First-principles data

Q: What does bond-order (force field) give for zinc blende cadmium telluride (No. 216) (+2.4% strain along the [111] axis, no transverse cell relaxation)?
A: The strain energy is 3.805 meV per atom and the axial stress under uniaxial loading (tensile positive) is 1.475 GPa.

Q: What does PBE give for BaPbSn<sub>2</sub>O<sub>6</sub> (No. 123) (-0.5% [001] uniaxial strain)?
A: The theoretical bandgap is 0.90 eV.

Q: What does PET-OMAD-S+D3(BJ) (machine-learned potential) give for In<sub>2</sub>SeS (No. 160)?
A: The volume is 25.9 Å3/atom.

Q: What does PBEsol give for KLaHf<sub>2</sub>O<sub>6</sub> (No. 121) (+1.5% [001] uniaxial strain) (remark: without LO-TO splitting)?
A: The top zone-centre optical mode is 786 cm-1.

Task: estimate the PBE+rVV10L result for Sr2ZrTiO6 (P4mm).
Answer: formation energy -3.27 eV/atom

Task: estimate the SevenNet-0+D3(BJ) (machine-learned potential) result for MoCrS4 (P-6m2) (-1.2% biaxial strain in the (0001) plane).
Answer: minimum optical phonon frequency ω<sub>min</sub> at the Γ point (imaginary modes negative) 34.66 cm-1

Q: What does rVV10 give for YPbPS (No. 123) ((001)-plane biaxial strain: +2.4%, cell clamped out of plane)?
A: The D(E) averaged from about 0.2 eV below to about 0.2 eV above E<sub>F</sub> is 0.072 states/eV per atom.

Q: What does PBEsol give for SnSi<sub>3</sub>C<sub>4</sub> (No. 156) (under biaxial strain of +1.5% in the (0001) plane)?
A: The strain perpendicular to the (0001) plane is -0.377 %.